Computed values

Task: estimate the r2SCAN+rVV10 result for FrAmCl3 in I4/mcm.
Answer: magnetization M 1.40 μ_B/atom

Task: estimate the r2SCAN result for Y3Ni4B4C3 in I4/mmm.
Answer: electronic density of states at the Fermi level N(E_F) 0.29 per eV per atom

Task: estimate the r2SCAN result for Mn4Co8GaSi3 in R-3m.
Answer: plasma energy 3.60 eV, √⟨v_F²⟩ 3.83 ×10⁵ m/s, λ × ρ_0 16.0 ×10⁻¹⁶ Ω m², lowest plasma frequency ω_p 3.33 eV, maximum plasma frequency 3.73 eV and ρ_0λ along the best axis 14.6 ×10⁻¹⁶ Ω m²

Q: What does r2SCAN+rVV10 give for FrLi2P in Pmmn?
A: The average volume per atom is 25.4 Å³ per atom.

Task: estimate the r2SCAN result for LaMg2Ag2In2 in R-3m.
Answer: lanthanum 5d occupation number per atom 2.1, centroid of the occupied La 5d PDOS (E_F = 0) -1.69 eV, lanthanum 4f occupation number per atom 0.1, centroid of the occupied La 4f PDOS (E_F = 0) -0.98 eV, silver 4d occupation number per atom 9.8 and centroid of the occupied Ag 4d PDOS (E_F = 0) -5.10 eV

Task: estimate the r2SCAN result for Pt7InBi2P2 in I4/mmm.
Answer: resistivity × MFP, worst axis 59.7 ×10⁻¹⁶ Ω m²

Task: estimate the r2SCAN result for Mo4Fe25 in I-43m.
Answer: μ_Mo -0.69 μB

Q: What does r2SCAN give for Mn2Rh5CuB2 in P4/mbm?
A: The boron 2p occupation number per atom is 2.4 and the centroid of the occupied B 2p PDOS (E_F = 0) is -4.75 eV.

Task: estimate the r2SCAN result for ScZr2Al in I4/mmm.
Answer: ε_2^inter(3 eV) 14 and ε_2^inter(5 eV) 6.4

Task: estimate the r2SCAN+SOC result for KLiHgSe2 in C2/m.
Answer: spin splitting of the valence band 0.00 meV, k-linear spin-splitting coefficient of the valence band 0.00 eV Å, spin-splitting energy ΔE (CB) 0.00 meV and conduction-band spin-splitting coefficient α 0.00 eV Å

Q: What does r2SCAN give for BaSrPd in Imma?
A: The ε_2^inter(3 eV) is 4.7 and the ε_2^inter(5 eV) is 2.2.

Task: estimate the r2SCAN result for Ca3IrGe3 in Cmcm.
Answer: plasma energy 2.91 eV, √⟨v_F²⟩ 4.15 ×10⁵ m/s, λ × ρ_0 25.1 ×10⁻¹⁶ Ω m², lowest plasma frequency ω_p 1.58 eV, maximum plasma frequency 4.27 eV and ρ_0λ along the best axis 11.9 ×10⁻¹⁶ Ω m²